DFT results

aluminium trichloride (space group R3̄, rhombohedral), 2D sheet, 2 layers by HLE17 → IP 9.81 eV
Ta₇NbN₄ (space group P3m1, trigonal), C substitutional on N (site 4 of 4), 1 in 16 by GGA-PBEsol → DOS near E_F (about ±0.4 eV) 0.387 states/eV per atom